Calculated properties

We ran LAK on r2SCAN geometries on InGaZnO4 (R3m) with Re on 11.1% of the Ga sites (1.4×10²¹ cm⁻³) (crystal with Ga and Zn in separate layers, periodic array of neutral dopants, at the undoped r2SCAN lattice, site symmetry m, no spin-orbit coupling) (remark: not checked against measurements; another form is close in energy, and other methods may prefer it) and found that its mean energy of the minority-spin Re d level in the conduction band (above the valence band edge) is 4.52 eV, its bottom of the minority-spin Re d level in the conduction band (above the valence band edge) is 4.10 eV, its top of the minority-spin Re d level in the conduction band (above the valence band edge) is 4.89 eV, its filling of the minority-spin Re d level in the conduction band is 0.0 % and its share on Re of the minority-spin Re d level in the conduction band is 65 %.